Computed values

With transition-state theory on rev-vdW-DF2//r²SCAN+rVV10, we obtain for the reaction Ru(acac)3 → Ru(acac)2* + acac* (Ru(acac)3 = tris(acetylacetonato)ruthenium) on clean platinum (111) surface (1.67 nm² cell, gas at 10 Pa) (remark: this method missed its lab check on sticking probabilities; a higher saddle may lie on the way; a structure isn't fully relaxed; its electronic state is in doubt; the saddle may be that of another motion) a lg(k_rev/s⁻¹), T = 250 °C of 5.3.
Calculations on the reaction HfCl4 → HfCl3* + Cl* on amorphous HfO₂ slab terminated by 6.7 F per nm² (1.19 nm² cell, gas at 10 Pa) with transition-state theory on rev-vdW-DF2//r²SCAN+rVV10 (remark: this method missed its lab check on sticking probabilities; a lower path may exist; an unconfirmed saddle; one patch of a glass that a learned potential made; the saddle may be that of another motion; the slab has a lower form; with estimated vibrations) yield a lg(k_rev/s⁻¹), T = 250 °C of 7.9.
Calculations on the reaction Mo(PhEt)(PhEt·H)* + H2 → MoH(PhEt)(PhEt·H)* + H* (with that H on an atom that held the fragment) on β-Si3N4(0001) with 6.0 OH and 6.0 NH per nm², carrying the product of O-H* + Mo(PhEt)2 → O-Mo(PhEt)(PhEt·H)* (1.50 nm² cell, gas at 10 Pa) with transition-state theory on optB88-vdW//r²SCAN+rVV10 (remark: not checked against measurements; a lower path may exist; a product has no bond to the surface, and might desorb; other bonds change too; the reference surface relaxed to a lower form; the slab has a lower form; the surface rearranged as it relaxed) yield a lg(k_rev/s⁻¹), T = 250 °C of 1.9.
Calculations on the reaction MoF6 → MoF4* + F* + F* at a full inhibitor layer of butanethiol (bound by BuSH → C4H9S* + ½ H2; 5.9 per nm²) on clean molybdenum (110) surface (1.54 nm² cell, gas at 10 Pa) with transition-state theory on optB88-vdW//r²SCAN+rVV10 (remark: not checked against measurements; each molecule is taken to wait as the bound ion; from a constrained structure, not a true saddle; the inhibitors move aside, over an unknown barrier; the top may be a constrained point on the way into the layer; with estimated vibrations) yield a lg(k_rev/s⁻¹), T = 400 °C of 1.9.
Calculations on the reaction Mo(cht)(CO)3 → Mo(cht)(CO)2* + CO* (and then CO leaves to the gas; Mo(cht)(CO)3 = tricarbonyl(cycloheptatriene)molybdenum) at a full inhibitor layer of pyridine (bound by pyridine → C5H4N* + ½ H2; 4.5 per nm²), less one molecule per cell, on bare TiN(100) (1.78 nm² cell, gas at 10 Pa) with transition-state theory on optB88-vdW//r²SCAN+rVV10 (remark: not checked against measurements; a spectator ligand has slipped on or left its metal; an unconfirmed saddle; with estimated vibrations) yield a lg(k_rev/s⁻¹), T = 250 °C of 8.6 and a log10 of the reaction probability at 250 °C of -17.8.
With transition-state theory on optB88-vdW//r²SCAN+rVV10, we obtain for the reaction O-H* + MoO2(acac)2 → O-MoO2(acac)* + Hacac (MoO2(acac)2 = bis(acetylacetonato)dioxomolybdenum) on hydroxylated monoclinic ZrO2(-111), with 4.5 bridging OH per nm² (1.33 nm² cell, gas at 10 Pa) (remark: r2SCAN+rVV10 missed its lab check on sticking probabilities; with estimated vibrations) a lg(k_rev/s⁻¹), T = 250 °C of -2.0 and a log10 of the reaction probability at 250 °C of 0.0.
Calculations on the reaction Ru(EtCp)2 → C14H17Ru* + H* (by C-H scission; Ru(EtCp)2 = bis(ethylcyclopentadienyl)ruthenium) at a full inhibitor layer of benzoic acid (bound by PhCOOH → C7H5O2* + ½ H2; 1.9 per nm²), less one molecule per cell, on clean ruthenium (0001) surface (1.57 nm² cell, gas at 10 Pa) with transition-state theory on r²SCAN+rVV10 (remark: not checked against measurements; an unconfirmed saddle; no path to this product was searched; the inhibitors move aside, over an unknown barrier; with estimated vibrations) yield a lg(k_rev/s⁻¹), T = 250 °C of -4.4.
Calculations on the reaction O-H* + Hf(NMe2)4 → O-Hf(NMe2)3* + HNMe2 (Hf(NMe2)4 = tetrakis(dimethylamido)hafnium) at a full inhibitor layer of 3-hexyne (bound by hexyne + H* → C6H11*; 2.7 per nm²), less one molecule per cell, on OH-terminated a-MoO₃ (4.1 OH/nm²) as a model for molybdenum native oxide (1.46 nm² cell, gas at 10 Pa) with transition-state theory on rev-vdW-DF2//r²SCAN+rVV10 (remark: not checked against measurements; a surface atom is drawn up, over an unknown barrier; from a constrained structure, not a true saddle; one patch of a glass that a learned potential made; with estimated vibrations) yield a lg(k_rev/s⁻¹), T = 250 °C of 7.6 and a log10 of the reaction probability at 250 °C of 0.0.